First-principles data

crystal; space group; case; method; remark; result
GaInNi; F-43m, cubic; -; r2SCAN meta-GGA; -; "Drude plasma frequency 8.03 eV; rms electron group velocity at E_F 10.1 ×10⁵ m/s; ρ_0λ product 7.80 ×10⁻¹⁶ Ω m²"
NaAg3Cl6; Cmmm; -; r2SCAN+rVV10; -; "Ag 4d PDOS at E_F (states/eV/Ag atom) 0.40; Cl 3p PDOS at E_F (states/eV/Cl atom) 0.32"
C10H4O9Sr2; C2/c, monoclinic; -; r2SCAN+rVV10; -; "average volume of strontium atoms by Bader partitioning 16.6 Å^3; average volume of hydrogen atoms by Bader partitioning 3.6 Å^3; average volume of carbon atoms by Bader partitioning 7.6 Å^3; average volume of oxygen atoms by Bader partitioning 15.5 Å^3"
CaIn4Y3; R-3m, rhombohedral; -; r2SCAN meta-GGA; -; "ε″ (interband, 3 eV) 10; ε″ (interband, 5 eV) 5.8"
NpRaS3; Pnma, orthorhombic; -; r2SCAN+rVV10; -; "main component V_zz of the EFG tensor at Ra -9.09 ×10²¹ V/m²; quadrupole asymmetry parameter for radium 0.69"
Au6CrCu; P4/mmm, tetragonal; -; r2SCAN meta-GGA; -; magnetic moment at the Cr site 3.88 μ_B
Zn2GeS4; I-42m; -; r2SCAN meta-GGA; -; "bulk-to-shear modulus ratio 1.73; longitudinal wave velocity 4.77 km/s; shear-wave speed c_s 2.72 km/s; average speed of sound 3.03 km/s; θ_D 325 K; minimal lattice thermal conductivity (k_min) 0.74 W/(m K)"
NiRhY4; C2/c, monoclinic; -; r2SCAN meta-GGA; -; "Y–Ni nearest-neighbor distance 2.73 Å; Y–Rh nearest-neighbor distance 2.83 Å"
AlBaCu; P4/nmm, tetragonal; -; r2SCAN+rVV10; -; "average volume of barium atoms by Bader partitioning 40.4 Å^3; average volume of copper atoms by Bader partitioning 33.6 Å^3; average volume of aluminum atoms by Bader partitioning 12.1 Å^3"
Li3NaNp2Se6; C2/m, monoclinic; -; r2SCAN shifted to the HSE06 gap; -; "calculated absorption onset relative to the band gap 0.04 eV; absorption threshold for vertical transitions at α = 10 μm⁻¹ 2.43 eV; direct absorption coefficient at 589 nm 6.3 per μm; ideal PCE at 0.5 μm absorber thickness (direct transitions only) 27.7 %"
MnWZr; Imma, orthorhombic; -; r2SCAN meta-GGA; -; "electronic density of states N(E_F) with SO coupling 0.54 per eV per atom; atomization energy per atom with SOC 5.55 eV atom⁻¹"
Fe10O27Sr10; Pmm2, orthorhombic; -; r2SCAN+U; -; formation energy per atom -2.31 eV atom⁻¹
Fe2Yb; P63/mmc, hexagonal; -; r2SCAN meta-GGA; -; mean atomic volume 16.9 Å³/atom
Ag5Al3; P-1, triclinic; -; r2SCAN meta-GGA; -; "reflectivity at 450 nm 71 %; reflectivity at 550 nm 72 %; reflectivity at 633 nm 73 %; reflectivity at 650 nm 72 %"
AlBi2Hf6; P-62m, hexagonal; -; r2SCAN meta-GGA; -; "average volume of hafnium atoms by Bader partitioning 19.2 Å^3; average volume of aluminum atoms by Bader partitioning 20.4 Å^3; average volume of bismuth atoms by Bader partitioning 32.3 Å^3"
C8H12MnN10O2; Cc; -; r2SCAN+rVV10; -; "C44 14.9 GPa; C55 4.4 GPa; C66 12.4 GPa; C15 1.7 GPa; C25 4.0 GPa; C35 4.4 GPa"
AsC4Zr6; Cmcm, orthorhombic; -; r2SCAN meta-GGA; -; formation energy per atom -1.06 eV atom⁻¹
Ge2IrMg4Pd; P-6m2, hexagonal; -; r2SCAN meta-GGA; -; "C11 217 GPa; C12 105 GPa; C13 33.1 GPa; C33 148 GPa; C44 54.1 GPa"
Ca2YNbO6; C2/m; -; r2SCAN meta-GGA; -; "average volume of calcium atoms by Bader partitioning 12.4 Å^3; average volume of yttrium atoms by Bader partitioning 12.1 Å^3; average volume of niobium atoms by Bader partitioning 8.8 Å^3; average volume of oxygen atoms by Bader partitioning 14.5 Å^3"
Co4HfSn; F-43m, cubic; -; r2SCAN with spin–orbit coupling; -; total spin magnetisation (μ₀M_spin) 0.85 T
FeSi2Ti2; C2/m, monoclinic; -; r2SCAN meta-GGA; -; "C11 274 GPa; C12 122 GPa; C13 43.4 GPa; C22 252 GPa; C23 93.8 GPa; C33 302 GPa"
InIrMg; P42/mmc, tetragonal; -; r2SCAN meta-GGA; metallic, and in good metals electrons carry most of the heat; "bulk-to-shear modulus ratio 1.93; longitudinal wave velocity 4.58 km/s; shear-wave speed c_s 2.54 km/s; average speed of sound 2.83 km/s; θ_D 308 K; minimal lattice thermal conductivity (k_min) 0.72 W/(m K)"
AlCo2GaIr2Mn2; P-4m2, tetragonal; -; r2SCAN meta-GGA; -; formation energy per atom -0.50 eV atom⁻¹
Sb2TeCl; R-3m; 121Sb Mössbauer spectrum; r2SCAN+rVV10; -; site-averaged isomer shift δ_IS (rel. to InSb) -5.24 mm/s